DFT results

Calculations on theta-phase CuAl2, (101)[010] symmetric tilt GB, Ta on Al site (on the most open Al site of the GB, 1 solute/0.92 nm²) with r²SCAN (remark: not checked against measurements; a lower structure of the clean boundary exists) yield an impurity segregation energy with respect to a substitutional lattice site in bulk CuAl2 (negative if bound) of 0.18 eV.